At the HSE06 level, a sodium dopant on a zinc site in Zn4SeS3 (P-43m, cubic) (ordered alloy, chemical potentials referenced to the elemental phases) (remark: a lower state may be missing; not checked against measurements) shows a formation energy with Fermi level in mid gap of 0.66 eV, a most stable charge with Fermi level in mid gap of -1 e and a formation energy with Fermi level at valence band top (charge -1) of 2.18 eV.
According to r2SCAN+rVV10 with HSE06 band edges, a niobium dopant on a zinc site in ZnTe (F-43m, cubic) (Δμ_i = 0 for all elements, relative to the elemental phases) (remark: not checked against measurements) has a formation energy with Fermi level in mid gap of 2.20 eV and a most stable charge with Fermi level in mid gap of 1 e.
According to rev-vdW-DF2 with HSE06 band edges, the palladium interstitial in rhombohedral Sb2Te3 (R-3m, rhombohedral) (Δμ_i = 0 for all elements, relative to the elemental phases) (remark: an unsure finite-size correction; a lower state may be missing; not checked against measurements) has a formation energy with Fermi level in mid gap of 0.16 eV and a most stable charge with Fermi level in mid gap of 0.00 e.
According to r2SCAN with HSE06 band edges, P on Zn's site in MgZn7Se8 (F-43m) (an ordered alloy, on the 24g site with 4 Se neighbours at a mean 2.46 Å, with the pure elements as reservoirs) (remark: not checked against measurements) has a formation energy with Fermi level in mid gap of 3.58 eV and a most stable charge with Fermi level in mid gap of 1 e.
At the rev-vdW-DF2 with HSE06 band edges level, a vanadium dopant on a scandium site in cubic Sc2O3 (Ia-3, cubic) (substitutional on Wyckoff site 24d with 6 oxygen atoms around it at a mean 2.12 Å, each species in equilibrium with its pure element) (remark: not checked against measurements) shows a formation energy with Fermi level in mid gap of 3.60 eV and a most stable charge with Fermi level in mid gap of 1 e.
According to r2SCAN+rVV10 with HSE06 band edges, the nitrogen interstitial in Bi3SbTe6 (R-3m, rhombohedral) (ordered alloy, chemical potentials referenced to the elemental phases) (remark: a lower state may be missing; not checked against measurements) has a formation energy with Fermi level in mid gap of 2.36 eV and a most stable charge with Fermi level in mid gap of -1 e.
According to HSE06, Hf on Sb's site in BiSbTe3 (P2/m) (an ordered alloy, with the pure elements as reservoirs) (remark: an unsure finite-size correction; a hybrid suits this metal reservoir poorly; not checked against measurements) has a formation energy with Fermi level in mid gap of -2.19 eV, a most stable charge with Fermi level in mid gap of 1 e and a formation energy with Fermi level at valence band top (charge +1) of -2.50 eV.
At the HSE06 level, a cerium dopant on a tungsten site in WO3 (P2_1/c, monoclinic) (Δμ_i = 0 for all elements, relative to the elemental phases) (remark: a hybrid suits this metal reservoir poorly; not checked against measurements) shows a formation energy with Fermi level in mid gap of 0.20 eV, a most stable charge with Fermi level in mid gap of -2 e, a formation energy with Fermi level at valence band top (charge +2) of -1.90 eV, a formation energy with Fermi level at valence band top (charge 0) of 0.41 eV and a formation energy with Fermi level at valence band top (charge -2) of 3.37 eV.